Simulation summary

crystal; symmetry; system; functional; remark; result; measured
TlAuSe2(100); I-4m2, No. 119; thickness t = 3.7 Å; DFT-r2SCAN; doubtful: the cells may differ in a second way, such as a distortion that only some of them made, so their differences needn't come from the stated change; D(E) averaged from about 0.2 eV below to about 0.2 eV above EF 1.039 states/eV per atom; -
Hf2TiVO8; P2/m; -; DFT-r2SCAN; -; maximum site-projected spin moment 0.823 Bohr magnetons; -
zirconium silicate; P2, No. 3; -; DFT-PBE; -; "calculated density 2.708 g cm⁻³; avg. NN distance rNN 1.727 Å; cell length a 6.125 Å; lattice parameter b 5.632 Å; unit cell dimension c 9.775 Å; β (conventional cell) 90.50 deg"; ZrSiO4 (phase not stated): density 4.69 g/cm³
BiPdHf; I4mm, No. 107; neutral bismuth on the hafnium site, periodic cell with 27 atoms; DFT-PBE; -; D(E) averaged from about 0.4 eV below to about 0.4 eV above EF 0.586 states/eV per atom; -
2H-tungsten diselenide; -; tungsten-site vanadium, 1 out of 8; DFT (LDA); doubtful; "cell spin magnetic moment 0.253 Bohr magnetons; maximum site-projected spin moment 0.116 Bohr magnetons"; -
Ga5AlN6; Cm; neutral N vacancy (site 2 of 6), 36-atom cell; PBE+D4; doubtful: the moment doesn't fit the electron count, so bands are partly filled on this k-mesh; "cell spin magnetic moment 0.555 Bohr magnetons; maximum site-projected spin moment 0.139 Bohr magnetons"; -
ordered PbS0.6Se0.4(010); Immm, No. 71; thickness t = 9.2 Å; DFT-PBEsol; -; VBM depth below vacuum 4.55 eV; -
CdZn4S4Te; R3m; (010) surface, 4.0 Å film; DFT-PBE; -; surface formation energy 0.19 J m-2; -
ordered Li2Zr0.5Ti0.5SiO5; P4mm, No. 99; -; DFT-HSE06; -; calculated band gap 5.09 eV; -
LaB4C2; Amm2; -; DFT-r2SCAN; doubtful; D(E) averaged from about 0.4 eV below to about 0.4 eV above EF 0.198 states/eV per atom; -
ordered InSbSe1.5Te1.5; Cm, No. 8; two-dimensional crystal, 1 monolayer; DFT (LDA); -; calculated band gap 0.00 eV; -
germanium; P-3m1, No. 164; neutral monovacancy, periodic cell with 36 atoms; DFT-PBEsol; -; "cell spin magnetic moment 0.001 Bohr magnetons; maximum site-projected spin moment 0.000 Bohr magnetons"; -
AgInPt3O8; R3m; neutral O vacancy (site 2 of 4), 26-atom cell; DFT-PBEsol; -; "mean radial displacement of the defect's first coordination shell (positive outward) -0.060 Å; maximum host-atom displacement 0.064 Å"; -
ordered ZnSe0.5Te0.5; R3m, No. 160; -; DFT-PBEsol; -; "cell length a 4.142 Å; unit cell dimension c 20.28 Å; calculated density 5.578 g cm⁻³; avg. NN distance rNN 2.487 Å; minimum nearest-neighbour distance 2.433 Å"; -
cubic perovskite Rh3ScB; -; boron-site carbon, doped with 25% carbon; DFT-r2SCAN; -; "cell length a 4.090 Å; average distance from the dopant site to its 6 nearest neighbors 2.021 Å; atomic volume change ΔΩ/Ω0 -0.420 %"; -
Pd3Pt3GeSi2; P31m, No. 157; neutral silicon on the palladium site, 27-atom cell, chemical potentials of the pure elements; DFT-r2SCAN; doubtful: it includes the strain energy of another functional's geometry; defect formation enthalpy ΔHf 1.76 eV; -